Relaxed structures from a DFT study of B on C's site next to Ge on Si's site in SiC (P63mc)

They can include metastable forms and reference structures, such as a clean host or a free molecule. Learned potentials proposed many of the starting structures, and made any amorphous part.

A periodic cell (BC199GeSi199, charge +1, net moment 2 μB), relaxed in r2SCAN:
400
Lattice="15.3893 0 0 -7.6947 13.3275 0 0 0 20.1545" pbc="T T T"
B 7.694 13.272 1.833
C 3.098 0.005 1.887
C 6.161 0.003 1.887
C 9.227 0.003 1.887
C 12.291 0.005 1.887
C 1.605 2.705 1.86
C 4.63 2.669 1.887
C 7.694 2.667 1.888
C 10.759 2.669 1.887
C 13.783 2.705 1.86
C 0 5.331 1.889
C 3.088 5.34 1.885
C 6.158 5.332 1.888
C 9.231 5.332 1.888
C 12.301 5.34 1.885
C -1.539 7.997 1.888
C 1.539 7.997 1.888
C 4.617 7.992 1.886
C 7.694 7.994 1.888
C 10.771 7.992 1.886
C 6.149 10.64 1.884
C 9.24 10.64 1.884
C -3.076 10.661 1.889
C 0 10.662 1.888
C 3.075 10.661 1.889
Si 3.1 1.783 2.526
Si 6.162 1.779 2.522
Si 9.227 1.779 2.522
Si 12.289 1.783 2.526
Si 4.622 4.445 2.521
Si 7.694 4.443 2.52
Si 10.766 4.445 2.521
Si -1.549 4.465 2.525
Si 1.548 4.465 2.525
Si -3.076 7.113 2.524
Si 0 7.111 2.522
Si 3.075 7.113 2.524
Si 6.157 7.106 2.521
Si 9.232 7.106 2.521
Si -4.603 9.762 2.526
Si -1.535 9.772 2.522
Si 1.535 9.772 2.522
Si 4.602 9.762 2.526
Si 7.694 9.766 2.527
Si -3.061 12.433 2.526
Si 0 12.434 2.523
Si 3.06 12.433 2.526
Ge 0 1.816 2.558
Si -6.092 12.4 2.565
Si 6.092 12.4 2.565
C 3.078 1.778 4.42
C 6.156 1.778 4.416
C 9.232 1.778 4.416
C 12.31 1.778 4.42
C -1.541 4.444 4.417
C 1.54 4.444 4.417
C 4.618 4.443 4.416
C 7.694 4.443 4.415
C 10.771 4.443 4.416
C -3.078 7.108 4.416
C 0 7.108 4.416
C 3.077 7.108 4.416
C 6.156 7.108 4.416
C 9.233 7.108 4.416
C -4.614 9.771 4.417
C -1.539 9.773 4.415
C 1.538 9.773 4.415
C 4.614 9.771 4.417
C 7.694 9.774 4.421
C -6.138 12.429 4.443
C -3.074 12.439 4.418
C 0 12.438 4.416
C 3.074 12.439 4.418
C 6.138 12.429 4.443
C 0 1.793 4.505
Si 6.158 0.003 5.044
Si 9.23 0.003 5.044
Si 4.62 2.668 5.045
Si 7.694 2.668 5.042
Si 10.768 2.668 5.045
Si 0 5.332 5.045
Si 3.082 5.332 5.044
Si 6.157 5.331 5.042
Si 9.232 5.331 5.042
Si 12.307 5.332 5.044
Si -1.539 7.996 5.043
Si 1.539 7.996 5.043
Si 4.618 7.993 5.044
Si 7.694 7.993 5.044
Si 10.771 7.993 5.044
Si -3.076 10.661 5.045
Si 0 10.662 5.043
Si 3.076 10.661 5.045
Si 3.088 0.004 5.057
Si 12.301 0.004 5.057
Si 1.552 2.674 5.069
Si 13.837 2.674 5.069
Si 6.153 10.651 5.057
Si 9.235 10.651 5.057
Si 7.694 13.319 5.062
C 3.081 0.002 6.938
C 6.156 0.001 6.93
C 9.233 0.001 6.93
C 12.307 0.002 6.938
C 1.546 2.67 6.947
C 4.618 2.667 6.931
C 7.694 2.666 6.929
C 10.77 2.667 6.931
C 13.843 2.67 6.947
C -3.079 5.331 6.93
C 0 5.331 6.93
C 3.079 5.331 6.93
C 6.156 5.331 6.929
C 9.233 5.331 6.929
C -4.617 7.996 6.93
C -1.539 7.996 6.929
C 1.539 7.996 6.929
C 4.616 7.996 6.93
C 7.694 7.995 6.931
C -3.078 10.662 6.93
C 0 10.662 6.929
C 3.077 10.662 6.93
C 6.155 10.658 6.938
C 9.234 10.658 6.938
C 7.694 13.322 6.941
Si 1.542 0.889 7.57
Si 4.62 0.891 7.566
Si 7.694 0.89 7.562
Si 10.768 0.891 7.566
Si 13.847 0.889 7.57
Si 0 3.557 7.569
Si 3.084 3.557 7.571
Si 6.157 3.555 7.562
Si 9.232 3.555 7.562
Si 12.305 3.557 7.571
Si -1.54 6.22 7.562
Si 1.539 6.22 7.562
Si 4.618 6.219 7.562
Si 7.694 6.218 7.562
Si 10.771 6.219 7.562
Si -3.078 8.884 7.562
Si 0 8.885 7.561
Si 3.077 8.884 7.562
Si 6.155 8.881 7.566
Si 9.233 8.881 7.566
Si -4.615 11.549 7.566
Si 4.615 11.549 7.566
Si 7.694 11.545 7.571
Si -1.538 11.551 7.562
Si 1.538 11.551 7.562
C 1.539 0.888 9.46
C 4.618 0.89 9.458
C 7.694 0.889 9.455
C 10.771 0.89 9.458
C 13.85 0.888 9.46
C 0 3.555 9.459
C 3.081 3.556 9.46
C 6.156 3.555 9.455
C 9.233 3.555 9.455
C 12.308 3.556 9.46
C -1.54 6.22 9.455
C 1.539 6.22 9.455
C 4.617 6.22 9.455
C 7.694 6.219 9.455
C 10.772 6.22 9.455
C -3.078 8.885 9.455
C 0 8.885 9.454
C 3.078 8.885 9.455
C 6.155 8.883 9.457
C 9.233 8.883 9.457
C 7.694 11.549 9.46
C -4.616 11.55 9.457
C -1.539 11.551 9.455
C 1.538 11.551 9.455
C 4.616 11.55 9.457
Si 0 -0.001 10.081
Si 3.079 0 10.08
Si 6.157 0 10.079
Si 9.232 0 10.079
Si 12.31 0 10.08
Si -1.54 2.667 10.081
Si 1.54 2.667 10.081
Si 4.619 2.666 10.082
Si 7.694 2.666 10.079
Si 10.77 2.666 10.082
Si -3.079 5.333 10.08
Si 0 5.333 10.079
Si 3.078 5.333 10.08
Si 6.156 5.331 10.079
Si 9.233 5.331 10.079
Si -4.616 7.996 10.079
Si -1.539 7.997 10.078
Si 1.538 7.997 10.078
Si 4.616 7.996 10.079
Si 7.694 7.995 10.08
Si -6.155 10.66 10.081
Si -3.077 10.662 10.078
Si 0 10.662 10.078
Si 3.076 10.661 10.078
Si 6.154 10.66 10.081
C 0 0 11.966
C 3.079 0 11.966
C 6.156 0 11.966
C 9.232 0 11.966
C 12.31 0 11.966
C -1.54 2.667 11.967
C 1.539 2.667 11.967
C 4.618 2.666 11.968
C 7.694 2.666 11.967
C 10.771 2.666 11.968
C -3.079 5.332 11.967
C 0 5.333 11.966
C 3.078 5.332 11.967
C 6.156 5.331 11.967
C 9.233 5.331 11.967
C -4.617 7.996 11.966
C -1.539 7.997 11.966
C 1.538 7.997 11.966
C 4.616 7.996 11.966
C 7.694 7.996 11.967
C -6.155 10.661 11.966
C -3.077 10.662 11.965
C 0 10.662 11.966
C 3.076 10.662 11.965
C 6.155 10.661 11.966
Si 0 1.778 12.594
Si 3.079 1.777 12.595
Si 6.156 1.777 12.597
Si 9.233 1.777 12.597
Si 12.31 1.777 12.595
Si -1.539 4.444 12.595
Si 1.539 4.444 12.595
Si 4.617 4.443 12.597
Si 7.694 4.443 12.597
Si 10.772 4.443 12.597
Si -3.078 7.109 12.596
Si 0 7.109 12.596
Si 3.077 7.109 12.596
Si 6.155 7.108 12.596
Si 9.234 7.108 12.596
Si -4.615 9.773 12.595
Si -1.539 9.773 12.596
Si 1.538 9.773 12.596
Si 4.615 9.773 12.595
Si 7.694 9.773 12.595
Si -6.155 12.439 12.594
Si -3.076 12.438 12.595
Si 0 12.439 12.596
Si 3.076 12.438 12.595
Si 6.155 12.439 12.594
C 0 1.778 14.487
C 3.078 1.777 14.489
C 6.156 1.777 14.491
C 9.233 1.777 14.491
C 12.31 1.777 14.489
C -1.539 4.445 14.488
C 1.539 4.445 14.488
C 4.617 4.443 14.491
C 7.694 4.443 14.492
C 10.772 4.443 14.491
C -3.078 7.109 14.491
C 0 7.109 14.492
C 3.077 7.109 14.491
C 6.155 7.108 14.491
C 9.234 7.108 14.491
C -4.614 9.772 14.488
C -1.538 9.773 14.492
C 1.538 9.773 14.492
C 4.614 9.772 14.488
C 7.694 9.773 14.489
C -6.155 12.439 14.487
C -3.076 12.438 14.489
C 0 12.439 14.492
C 3.075 12.438 14.489
C 6.154 12.439 14.487
Si 0 0 15.104
Si 3.08 -0.001 15.106
Si 6.156 0 15.112
Si 9.233 0 15.112
Si 12.308 -0.001 15.106
Si -1.539 2.669 15.106
Si 1.539 2.669 15.106
Si 4.617 2.666 15.111
Si 7.694 2.666 15.113
Si 10.771 2.666 15.111
Si -3.078 5.333 15.111
Si 0 5.333 15.112
Si 3.078 5.333 15.111
Si 6.156 5.331 15.113
Si 9.233 5.331 15.113
Si -4.616 7.997 15.112
Si -1.539 7.997 15.113
Si 1.538 7.997 15.113
Si 4.616 7.997 15.112
Si 7.694 7.997 15.111
Si -6.153 10.66 15.105
Si -3.077 10.662 15.112
Si 0 10.662 15.114
Si 3.076 10.662 15.112
Si 6.152 10.66 15.105
C 0 -0.001 16.993
C 6.156 0 17.003
C 9.232 0 17.003
C -1.54 2.671 16.993
C 1.54 2.671 16.993
C 4.618 2.665 17
C 7.694 2.666 17.003
C 10.77 2.665 17
C -3.078 5.333 17.001
C 0 5.332 17.002
C 3.078 5.333 17.001
C 6.156 5.331 17.003
C 9.233 5.331 17.003
C -4.616 7.997 17.002
C -1.539 7.997 17.004
C 1.538 7.997 17.004
C 4.616 7.997 17.002
C 7.694 7.997 17.002
C -6.151 10.659 16.991
C -3.077 10.662 17.003
C 0 10.662 17.004
C 3.076 10.662 17.003
C 6.15 10.659 16.991
C -4.612 13.325 16.993
C 4.611 13.325 16.993
Si 1.547 0.893 17.609
Si 4.618 0.889 17.629
Si 7.694 0.889 17.631
Si 10.771 0.889 17.629
Si 13.842 0.893 17.609
Si 0 3.555 17.625
Si 3.081 3.557 17.624
Si 6.156 3.555 17.63
Si 9.232 3.555 17.63
Si 12.308 3.557 17.624
Si -1.539 6.22 17.631
Si 1.539 6.22 17.631
Si 4.617 6.22 17.63
Si 7.694 6.22 17.631
Si 10.771 6.22 17.63
Si -3.078 8.885 17.631
Si 0 8.885 17.633
Si 3.077 8.885 17.631
Si 6.155 8.884 17.628
Si 9.234 8.884 17.628
Si 7.694 11.538 17.605
Si -4.616 11.55 17.626
Si -1.539 11.551 17.632
Si 1.538 11.551 17.632
Si 4.616 11.55 17.626
C 1.556 0.898 19.493
C 4.618 0.889 19.528
C 7.694 0.889 19.529
C 10.77 0.889 19.528
C 13.833 0.898 19.493
C 0 3.553 19.526
C 3.085 3.559 19.519
C 6.157 3.555 19.528
C 9.232 3.555 19.528
C 12.303 3.559 19.519
C -1.539 6.22 19.53
C 1.539 6.22 19.53
C 4.618 6.221 19.528
C 7.694 6.22 19.529
C 10.771 6.221 19.528
C -3.078 8.885 19.53
C 0 8.885 19.53
C 3.077 8.885 19.53
C 6.154 8.883 19.527
C 9.234 8.883 19.527
C 7.694 11.524 19.485
C -4.617 11.551 19.527
C -1.539 11.55 19.53
C 1.539 11.55 19.53
C 4.617 11.551 19.527
Si 3.076 0 20.144
Si 6.157 -0.001 20.149
Si 9.232 -0.001 20.149
Si 12.313 0 20.144
Si 1.547 2.668 20.131
Si 4.619 2.666 20.149
Si 10.77 2.666 20.149
Si 13.842 2.668 20.131
Si -3.08 5.334 20.147
Si 0 5.331 20.149
Si 3.079 5.334 20.147
Si -4.616 7.997 20.148
Si 4.615 7.997 20.148
Si -6.157 10.663 20.141
Si -3.078 10.662 20.149
Si 3.077 10.662 20.149
Si 6.156 10.663 20.141
Si 7.694 13.319 20.07
Si 7.694 2.666 20.152
Si 6.156 5.332 20.151
Si 9.233 5.332 20.151
Si -1.539 7.997 20.151
Si 1.538 7.997 20.151
Si 7.694 7.998 20.151
Si 0 10.662 20.151

A periodic cell (BC199GeSi199, net moment 1 μB), relaxed in r2SCAN:
400
Lattice="15.3893 0 0 -7.6947 13.3275 0 0 0 20.1545" pbc="T T T"
Si 3.076 0.003 -0.002
Si 6.154 0.001 -0.001
Si 9.232 0 0
Si 12.31 0.002 -0.001
Si 7.692 2.666 -0.002
Si 7.696 7.998 -0.002
Si -3.078 10.662 -0.002
Si -0.001 10.661 -0.001
Si 3.076 10.662 -0.002
B 13.782 2.661 1.847
C 3.078 0.003 1.89
C 6.153 -0.001 1.89
C 1.624 2.705 1.865
C 4.634 2.67 1.887
C 7.682 2.666 1.888
C 10.72 2.663 1.889
C 0.02 5.345 1.889
C 3.093 5.345 1.887
C 6.16 5.335 1.888
C 9.233 5.332 1.889
C 12.303 5.329 1.885
C -1.537 7.994 1.889
C 1.544 8 1.888
C 4.62 8 1.888
C 7.696 7.998 1.888
C 10.771 7.994 1.887
C -3.078 10.661 1.889
C -0.003 10.659 1.889
C 3.072 10.654 1.888
C 6.152 10.656 1.888
C 9.236 10.653 1.886
C 1.529 13.323 1.89
C 4.595 13.301 1.89
C 7.692 13.262 1.862
Ge 0.041 1.8 2.548
Si 3.106 1.785 2.52
Si 6.157 1.777 2.52
Si 9.209 1.776 2.52
Si 12.244 1.763 2.542
Si 4.625 4.446 2.519
Si 7.694 4.442 2.519
Si 10.766 4.433 2.523
Si 1.565 4.459 2.522
Si -3.076 7.113 2.524
Si 0.009 7.119 2.523
Si 3.085 7.115 2.519
Si 6.157 7.11 2.519
Si 9.232 7.106 2.52
Si -4.612 9.772 2.522
Si -1.539 9.773 2.52
Si 1.536 9.773 2.521
Si 4.614 9.773 2.52
Si 7.692 9.773 2.52
Si -6.147 12.431 2.523
Si -3.078 12.439 2.52
Si -0.006 12.436 2.52
Si 3.064 12.428 2.522
Si 6.143 12.434 2.522
Si -1.518 4.498 2.559
C 3.081 1.779 4.417
C 6.154 1.776 4.417
C 9.225 1.775 4.418
C 12.289 1.768 4.445
C 1.543 4.443 4.42
C 4.619 4.444 4.416
C 7.694 4.442 4.416
C 10.772 4.439 4.42
C -1.535 4.458 4.44
C -3.079 7.108 4.417
C 0.002 7.109 4.417
C 3.08 7.11 4.416
C 6.156 7.109 4.415
C 9.233 7.107 4.416
C -4.617 9.773 4.416
C -1.541 9.772 4.416
C 1.537 9.773 4.417
C 4.616 9.775 4.416
C 7.693 9.775 4.416
C -6.156 12.439 4.417
C -3.08 12.438 4.416
C -0.004 12.437 4.416
C 3.071 12.435 4.418
C 6.153 12.444 4.419
C 0.016 1.776 4.507
Si 3.077 0.002 5.041
Si 6.154 0 5.04
Si 4.619 2.667 5.042
Si 7.691 2.665 5.042
Si 3.082 5.333 5.042
Si 6.157 5.332 5.039
Si 9.232 5.33 5.04
Si 12.305 5.331 5.049
Si -1.538 7.995 5.041
Si 1.542 7.997 5.041
Si 4.618 7.998 5.04
Si 7.694 7.997 5.039
Si 10.77 7.996 5.041
Si -3.079 10.662 5.04
Si -0.002 10.661 5.04
Si 3.076 10.661 5.041
Si 6.154 10.664 5.04
Si 9.232 10.661 5.041
Si 1.534 13.326 5.04
Si 4.608 13.324 5.049
Si 1.551 2.671 5.067
Si 10.762 2.661 5.052
Si 13.838 2.662 5.051
Si 0.009 5.334 5.053
Si 7.694 13.32 5.061
C 3.077 0.001 6.93
C 6.154 0 6.929
C 9.231 -0.001 6.93
C 1.547 2.671 6.948
C 4.617 2.667 6.931
C 7.692 2.666 6.931
C 10.765 2.667 6.939
C 13.845 2.667 6.94
C 0.004 5.332 6.937
C 3.08 5.333 6.931
C 6.156 5.332 6.929
C 9.232 5.331 6.93
C 12.308 5.332 6.935
C -4.617 7.996 6.929
C -1.539 7.996 6.929
C 1.539 7.996 6.93
C 4.617 7.997 6.929
C 7.694 7.997 6.928
C -6.156 10.662 6.929
C -3.079 10.662 6.928
C -0.001 10.661 6.929
C 3.077 10.661 6.93
C 6.155 10.662 6.93
C 4.614 13.323 6.937
C 7.694 13.321 6.944
Si 1.539 0.889 7.566
Si 4.616 0.89 7.56
Si 7.693 0.889 7.56
Si 10.77 0.888 7.563
Si 13.847 0.887 7.566
Si 0 3.554 7.566
Si 3.083 3.558 7.569
Si 6.156 3.555 7.561
Si 9.23 3.555 7.564
Si 12.306 3.554 7.567
Si -1.539 6.219 7.562
Si 1.542 6.22 7.564
Si 4.618 6.221 7.56
Si 7.694 6.22 7.559
Si 10.77 6.22 7.562
Si -3.079 8.885 7.559
Si 0 8.885 7.56
Si 3.078 8.885 7.56
Si 6.155 8.885 7.56
Si 9.233 8.885 7.559
Si 4.616 11.548 7.563
Si 7.693 11.547 7.567
Si -4.618 11.551 7.559
Si -1.54 11.551 7.559
Si 1.538 11.55 7.56
C 1.539 0.888 9.459
C 4.616 0.889 9.455
C 7.693 0.889 9.455
C 10.771 0.888 9.457
C 13.849 0.888 9.459
C -0.001 3.554 9.459
C 3.08 3.556 9.461
C 6.155 3.555 9.455
C 9.231 3.555 9.458
C 12.309 3.555 9.459
C -1.54 6.22 9.456
C 1.54 6.22 9.458
C 4.617 6.221 9.455
C 7.694 6.22 9.455
C 10.771 6.22 9.456
C -3.078 8.885 9.454
C 0 8.885 9.454
C 3.078 8.885 9.455
C 6.156 8.885 9.455
C 9.233 8.885 9.454
C 1.538 11.55 9.455
C 4.616 11.549 9.457
C 7.694 11.548 9.459
C -4.617 11.55 9.454
C -1.54 11.551 9.454
Si -0.001 -0.001 10.079
Si 3.078 0 10.078
Si 6.155 0 10.078
Si 9.232 0 10.078
Si 12.31 -0.001 10.079
Si -1.54 2.666 10.08
Si 1.54 2.666 10.08
Si 4.618 2.666 10.08
Si 7.693 2.666 10.078
Si 10.77 2.666 10.079
Si -3.079 5.332 10.079
Si 0 5.332 10.079
Si 3.079 5.333 10.081
Si 6.156 5.332 10.078
Si 9.232 5.332 10.079
Si -4.618 7.997 10.078
Si -1.539 7.997 10.077
Si 1.539 7.997 10.078
Si 4.617 7.997 10.078
Si 7.694 7.997 10.078
Si -6.156 10.661 10.079
Si -3.078 10.662 10.077
Si -0.001 10.662 10.077
Si 3.077 10.661 10.078
Si 6.155 10.661 10.08
C 0 -0.001 11.967
C 3.078 0 11.966
C 6.155 0 11.966
C 9.232 -0.001 11.965
C 12.31 -0.001 11.966
C -1.54 2.666 11.966
C 1.539 2.666 11.967
C 4.618 2.666 11.967
C 7.693 2.666 11.966
C 10.771 2.665 11.966
C -3.079 5.332 11.966
C 0 5.332 11.966
C 3.079 5.332 11.968
C 6.156 5.332 11.967
C 9.233 5.332 11.967
C -4.617 7.997 11.966
C -1.539 7.998 11.965
C 1.539 7.997 11.966
C 4.617 7.997 11.967
C 7.694 7.997 11.966
C -6.155 10.661 11.967
C -3.078 10.662 11.966
C -0.001 10.662 11.966
C 3.077 10.662 11.966
C 6.155 10.661 11.968
Si 0 1.777 12.595
Si 3.079 1.777 12.596
Si 6.156 1.777 12.597
Si 9.232 1.776 12.595
Si 12.31 1.777 12.595
Si -1.539 4.443 12.595
Si 1.539 4.443 12.596
Si 4.617 4.443 12.597
Si 7.694 4.443 12.597
Si 10.771 4.443 12.595
Si -3.078 7.11 12.595
Si 0 7.11 12.595
Si 3.078 7.109 12.597
Si 6.156 7.109 12.597
Si 9.233 7.109 12.597
Si -4.617 9.774 12.597
Si -1.539 9.774 12.597
Si 1.538 9.774 12.597
Si 4.616 9.774 12.597
Si 7.694 9.774 12.597
Si -6.155 12.439 12.595
Si -3.078 12.439 12.597
Si -0.001 12.439 12.597
Si 3.076 12.439 12.595
Si 6.155 12.439 12.596
C 0.001 1.777 14.488
C 3.08 1.776 14.489
C 6.156 1.776 14.491
C 9.231 1.775 14.488
C 12.31 1.777 14.488
C -1.539 4.444 14.488
C 1.54 4.443 14.489
C 4.617 4.443 14.492
C 7.694 4.442 14.492
C 10.772 4.443 14.489
C -3.078 7.111 14.488
C 0 7.111 14.489
C 3.078 7.11 14.491
C 6.156 7.109 14.492
C 9.233 7.109 14.492
C -4.616 9.774 14.491
C -1.539 9.774 14.492
C 1.538 9.774 14.492
C 4.616 9.774 14.491
C 7.695 9.774 14.492
C -6.154 12.438 14.489
C -3.078 12.439 14.492
C -0.001 12.439 14.492
C 3.075 12.438 14.489
C 6.155 12.439 14.49
Si 0.002 0 15.109
Si 3.078 0 15.114
Si 6.155 0 15.115
Si 9.232 0 15.114
Si 12.308 -0.001 15.109
Si -1.539 2.666 15.109
Si 1.541 2.665 15.109
Si 4.618 2.665 15.113
Si 7.694 2.665 15.114
Si 10.769 2.664 15.108
Si -3.078 5.334 15.108
Si 0 5.334 15.109
Si 3.078 5.332 15.113
Si 6.156 5.331 15.114
Si 9.234 5.331 15.113
Si -4.617 7.997 15.114
Si -1.539 7.997 15.114
Si 1.538 7.997 15.114
Si 4.617 7.997 15.114
Si 7.695 7.997 15.114
Si -6.155 10.662 15.113
Si -3.078 10.662 15.115
Si -0.001 10.662 15.115
Si 3.077 10.662 15.114
Si 6.155 10.663 15.113
C 3.078 0 17.003
C 6.155 0 17.005
C 9.232 -0.001 17.004
C -1.54 2.666 16.994
C 1.544 2.665 16.994
C 4.619 2.665 17.001
C 7.694 2.665 17.002
C 10.766 2.663 16.992
C -3.078 5.336 16.993
C 0.001 5.336 16.994
C 3.079 5.333 17.001
C 6.156 5.332 17.003
C 9.234 5.331 17.002
C -4.617 7.997 17.003
C -1.539 7.997 17.003
C 1.539 7.998 17.003
C 4.617 7.998 17.003
C 7.695 7.997 17.003
C -6.154 10.661 17.002
C -3.078 10.662 17.005
C -0.001 10.662 17.005
C 3.076 10.662 17.003
C 6.154 10.662 17.001
C -7.691 13.325 16.994
C 4.611 13.325 16.994
Si 1.539 0.89 17.63
Si 4.617 0.889 17.634
Si 7.694 0.889 17.634
Si 10.771 0.889 17.631
Si 13.848 0.881 17.615
Si 0.007 3.558 17.617
Si 3.082 3.556 17.628
Si 6.156 3.555 17.632
Si 9.232 3.554 17.632
Si 12.301 3.558 17.613
Si -1.539 6.218 17.63
Si 1.539 6.22 17.632
Si 4.618 6.221 17.633
Si 7.695 6.22 17.633
Si 10.773 6.219 17.631
Si -3.078 8.885 17.634
Si 0 8.885 17.634
Si 3.078 8.886 17.633
Si 6.156 8.886 17.633
Si 9.234 8.885 17.632
Si 7.695 11.549 17.628
Si -4.617 11.551 17.634
Si -1.539 11.551 17.635
Si 1.538 11.551 17.635
Si 4.615 11.551 17.632
C 1.538 0.892 19.528
C 4.616 0.89 19.53
C 7.693 0.889 19.531
C 10.77 0.889 19.529
C 13.848 0.87 19.496
C 0.015 3.562 19.497
C 3.088 3.56 19.52
C 6.157 3.557 19.527
C 9.229 3.555 19.527
C 12.288 3.563 19.489
C -1.538 6.217 19.528
C 1.541 6.221 19.529
C 4.62 6.223 19.528
C 7.696 6.221 19.529
C 10.773 6.221 19.528
C -3.077 8.885 19.531
C 0 8.884 19.531
C 3.079 8.885 19.529
C 6.157 8.886 19.529
C 9.235 8.885 19.529
C 4.615 11.549 19.529
C 7.696 11.544 19.521
C -4.617 11.552 19.531
C -1.54 11.551 19.531
C 1.537 11.55 19.531
Si 1.548 2.676 20.138
Si 13.843 2.672 20.088
Si 0.003 5.326 20.147
Si 3.082 5.335 20.15
Si 12.313 5.324 20.144
Si -4.616 7.995 20.15
Si -6.155 10.662 20.149
Si 7.69 13.325 20.137
Si 4.621 2.669 20.151
Si 10.769 2.666 20.152
Si 6.158 5.333 20.152
Si 9.235 5.33 20.152
Si -1.538 7.993 20.151
Si 1.54 7.997 20.152
Si 4.618 7.999 20.152
Si 6.155 10.663 20.152
